DFT results

Be3Mg3S5Te [P3m1] by r2SCAN -> electron effective mass 0.60 electron masses
SrTa2Pt2 intermetallic [I4/mmm] by r2SCAN -> density of states within about 0.2 eV of the Fermi level 0.508 states/eV per atom, Drude plasma energy (mean over directions) 4.191 eV, Drude plasma energy (in the basal plane) 4.163 eV, Drude plasma energy (along c) 4.245 eV, resistivity times mean free path, ρλ (mean over directions) 16.34 10⁻¹⁶ Ω m², resistivity times mean free path, ρλ (in the basal plane) 17.14 10⁻¹⁶ Ω m²
scandium nitride Sc2N [R-3m] by PBEsol -> phonon-limited resistivity at 300 K 24 μΩ cm
Cu3Ag intermetallic [I4/mmm] by r²SCAN+rVV10 -> density of states within about 0.2 eV of the Fermi level 0.280 states/eV per atom, mean Fermi velocity 11.49 10⁵ m/s
rhenium aluminum silicide ReAlSi [I4mm] by PBEsol -> formation energy -0.5 eV per atom
Nb2V3Al intermetallic [R-3m], biaxially strained by -1.2% in the (11-20) plane by HSE06 -> lowest optical phonon at the zone centre (negative if imaginary) 146.5 cm⁻¹
LaAu2Zn2 intermetallic [I4/mmm], +1.5% strain applied along the [001] axis by MACE-MPA-0 (machine-learned potential) -> energy relative to the unstrained cell 0.450 meV/atom, uniaxial stress, positive in tension 0.474 GPa
CdZnSi2P4 [I-4] by HSE06 -> hole mass (harmonic mean over directions) 0.360 m_e